First-principles data

formula & symmetry & case & theory & result & observed \\
\hline
LuCuMgS$_{3}$ & Cmcm & - & r2SCAN & density 5.58 g/cm³; energy above competing phases 96 meV/atom; cohesive energy 4.63 eV/atom & - \\
Na$_{2}$CuBi & Cmcm & - & r2SCAN & density 5.17 g/cm³; energy above competing phases 84 meV/atom; cohesive energy 2.35 eV/atom & - \\
SrHf(BO3)2 & P-31c & - & r2SCAN & density 5.23 g/cm³; energy above competing phases -10 meV/atom; cohesive energy 6.96 eV/atom & - \\
Co$_{3}$Be$_{2}$Si & P$\bar{3}$m1 & - & PBEsol & density 6.82 g/cm³; states at Fermi level 0.26 per eV per atom & - \\
LiPdP & P-3m1 & - & r2SCAN & density 5.77 g/cm³; cohesive energy 3.59 eV/atom; states at Fermi level 0.367 per eV per atom & - \\
Na7Bi3 & I4/m & - & PBE & density 4.48 g/cm³; energy above competing phases 42 meV/atom; cohesive energy 1.85 eV/atom; states at Fermi level 0.09 per eV per atom & - \\
LuRuIrSn & F-43m & - & r2SCAN & density 14.15 g/cm³; energy above competing phases 46 meV/atom; cohesive energy 5.87 eV/atom; states at Fermi level 0.09 per eV per atom & - \\
NaCl-type cesium hydride & - & - & r2SCAN & density 3.42 g/cm³; energy above competing phases -69 meV/atom; cohesive energy 1.77 eV/atom & density = 3.41 g/cm³ (rock salt, X-ray density), cohesive energy = 82 kcal/mol (atomization energy per formula unit) \\
BaLaNbVO6 & C2/m & - & r2SCAN & density 6.56 g/cm³; cohesive energy 6.62 eV/atom & - \\
tantalum dioxyfluoride & P3$_{1}$21 & - & r2SCAN & density 6.44 g/cm³; energy above competing phases -41 meV/atom; cohesive energy 6.91 eV/atom & - \\
RbCrI$_{3}$ & P$\bar{1}$ & - & r2SCAN+rVV10 & density 4.58 g/cm³; cohesive energy 2.79 eV/atom & - \\
CsAsF6 & R-3 & - & r2SCAN+rVV10 & density 4.16 g/cm³; energy above competing phases -294 meV/atom; cohesive energy 3.85 eV/atom & - \\
Ni$_{2}$CoF$_{6}$ & P4$_{2}$/mnm & - & r2SCAN & density 4.77 g/cm³; energy above competing phases 0 meV/atom; cohesive energy 4.40 eV/atom & - \\
Cu$_{2}$WTe$_{4}$ & I$\bar{4}$2m & - & PBE & density 6.45 g/cm³; energy above competing phases 35 meV/atom; cohesive energy 3.63 eV/atom & - \\
Co$_{2}$SnS$_{4}$ & I$\bar{4}$2m & - & r2SCAN & density 4.02 g/cm³; energy above competing phases 58 meV/atom; cohesive energy 3.97 eV/atom & - \\
RuRh$_{2}$Pt & I$\bar{4}$m2 & - & r2SCAN & density 14.86 g/cm³; energy above competing phases 25 meV/atom; cohesive energy 5.71 eV/atom; states at Fermi level 1.15 per eV per atom & - \\
RuSi$_{2}$P$_{4}$ & Cm & - & r2SCAN & density 4.08 g/cm³; energy above competing phases 35 meV/atom; cohesive energy 4.58 eV/atom & - \\
monoclinic Mo$_3$RbO$_9$ & C2/m, monoclinic & - & r2SCAN+rVV10 & density 4.79 g/cm³; energy above competing phases 5 meV/atom; cohesive energy 5.61 eV/atom & - \\
MgVH$_{4}$ & R$\bar{3}$m & nonmagnetic calculation & PBE & density 3.06 g/cm³; cohesive energy 2.79 eV/atom; states at Fermi level 0.48 per eV per atom & - \\
Al$_{2}$V$_{3}$Mo$_{7}$O$_{18}$ & P1 & - & r2SCAN & density 6.29 g/cm³; energy above competing phases 74 meV/atom; cohesive energy 5.97 eV/atom; states at Fermi level 0.13 per eV per atom & - \\
CrTa$_{2}$O$_{6}$ & Immm & - & PBE & density 7.60 g/cm³; energy above competing phases 83 meV/atom; cohesive energy 6.84 eV/atom & - \\
RbTaB$_{2}$O$_{6}$ & Pmn2$_{1}$ & - & r2SCAN & density 4.56 g/cm³; energy above competing phases -25 meV/atom; cohesive energy 6.59 eV/atom & - \\
IrSBr & F$\bar{4}$3m & - & PBE & density 6.94 g/cm³; energy above competing phases 37 meV/atom; cohesive energy 4.23 eV/atom & - \\
CsVI$_{3}$ & P6$_{3}$/mmc & - & PBE+U & density 4.43 g/cm³ & - \\
enargite-type copper selenophosphate & - & - & r2SCAN & density 5.47 g/cm³; energy above competing phases -36 meV/atom; cohesive energy 3.35 eV/atom & - \\
Sr$_{2}$BrClF$_{2}$ & Pmma & - & PBE & density 4.22 g/cm³; energy above competing phases 7 meV/atom; cohesive energy 4.55 eV/atom & - \\
gamma-sodium molybdate & - & - & r2SCAN & density 3.27 g/cm³; energy above competing phases 37 meV/atom; cohesive energy 4.94 eV/atom & Na2MoO4 (Fd-3m): density = 3.5 g/cm³ \\
NaMo2O4 & P-1 & - & r2SCAN+rVV10 & density 5.49 g/cm³; energy above competing phases 37 meV/atom; cohesive energy 5.55 eV/atom & - \\
alpha-tantalum & - & - & PBE & density 16.43 g/cm³; energy above competing phases -1 meV/atom; cohesive energy 8.13 eV/atom; states at Fermi level 1.32 per eV per atom & density = 16600 kg/m³ (at STP), cohesive energy = 186.8 kcal/mol (298 K) \\
TlMo$_{2}$F$_{7}$ & I4/mmm & - & r2SCAN & density 6.32 g/cm³; energy above competing phases 118 meV/atom; cohesive energy 4.29 eV/atom & - \\
KCuHfTe$_{3}$ & P2$_{1}$/m & - & r2SCAN & density 6.07 g/cm³; cohesive energy 3.90 eV/atom & - \\
sodium bismuthate & Fd$\bar{3}$m & - & r2SCAN & density 6.01 g/cm³; energy above competing phases 70 meV/atom; cohesive energy 3.58 eV/atom & NaBiO3 (R-3): density = 6.5 g/cm³ (given as relative density) \\